First-principles data

| formula | symmetry | system | method | remark | result |
|---|---|---|---|---|---|
| Sn$_{2}$C | I$\bar{4}$m2 | - | SG4 | - | density of states within about 0.2 eV of the Fermi level 0.381 states/eV per atom |
| Pd$_{2}$PtAg | P4/mmm | - | HSE06 hybrid DFT | doubtful | density of states within about 0.2 eV of the Fermi level 0.657 states/eV per atom; mean Fermi velocity 4.280 10⁵ m/s |
| Cu$_{3}$Sr$_{2}$O$_{5}$ | Cmmm | - | PBEsol+SOC | - | density of states within about 0.2 eV of the Fermi level 0.319 states/eV per atom |
| Ca$_{2}$O$_{2}$Cl$_{3}$ | C2/m | uniaxially strained by -1% along [100] | MN15-L | - | density of states within about 0.2 eV of the Fermi level 0.579 states/eV per atom |
| HgZnPt$_{2}$Hf$_{2}$ | C2/m | - | r²SCAN+SOC | - | density of states within about 0.2 eV of the Fermi level 0.326 states/eV per atom |
| Zn3Al | C2/m | - | r²SCAN-L | - | density of states within about 0.2 eV of the Fermi level 0.279 states/eV per atom; mean Fermi velocity 13.35 10⁵ m/s |
| niobium (Nb) | Fddd | +1.5% (010) biaxial strain, out-of-plane dimension fixed | r2SCAN meta-GGA | - | density of states within about 0.2 eV of the Fermi level 1.113 states/eV per atom; mean Fermi velocity 5.488 10⁵ m/s; energy relative to the unstrained cell 9.191 meV/atom; mean in-plane stress, positive in tension 5.168 GPa |
| Pt$_{5}$Mn | Cmmm | (010) plane strained biaxially by +1% | DFT (PBEsol) | - | density of states within about 0.2 eV of the Fermi level 1.064 states/eV per atom; spin polarisation near the Fermi level 22.43 %; largest spin moment on one atom 3.734 μB; energy relative to the unstrained cell 2.852 meV/atom; mean in-plane stress, positive in tension 3.001 GPa |
| FeReB$_{2}$ | Amm2 | - | TM | - | density of states within about 0.2 eV of the Fermi level 0.552 states/eV per atom; mean Fermi velocity 3.581 10⁵ m/s; spin polarisation near the Fermi level -33.59 %; largest spin moment on one atom 1.563 μB |
| silicon telluride (Si$_{2}$Te$_{3}$) | R$\bar{3}$m | constrained to the Ge$_{2}$Te$_{3}$ lattice | PBEsol+SOC | - | density of states within about 0.2 eV of the Fermi level 0.470 states/eV per atom |
| NbHfP | P$\bar{6}$2m | - | revTPSS | - | density of states within about 0.2 eV of the Fermi level 0.966 states/eV per atom |
| WAlO4 | Cmmm | +3.6% biaxial strain in the (010) plane | DFT-LDA | - | density of states within about 0.2 eV of the Fermi level 0.236 states/eV per atom |
| zirconium monotelluride (ZrTe) | P$\bar{6}$m2 | uniaxially strained by +0.75% along [11$\bar{2}$0] | r2SCAN meta-GGA | - | density of states within about 0.2 eV of the Fermi level 0.145 states/eV per atom; energy relative to the unstrained cell 0.370 meV/atom; uniaxial stress, positive in tension 0.680 GPa |
| CuNi$_{4}$La | F$\bar{4}$3m | - | r2SCAN meta-GGA | - | density of states within about 0.2 eV of the Fermi level 1.037 states/eV per atom |
| Ba2RuZnO6 | Fm-3m | -1% uniaxial strain along [111] | v2-sregTM | not the ground state | density of states within about 0.2 eV of the Fermi level 0.500 states/eV per atom; spin polarisation near the Fermi level 99.68 %; largest spin moment on one atom 1.284 μB |
| AlNb$_{4}$GeC$_{2}$ | P$\bar{6}$m2 | - | HSE06 hybrid DFT | - | density of states within about 0.2 eV of the Fermi level 0.259 states/eV per atom |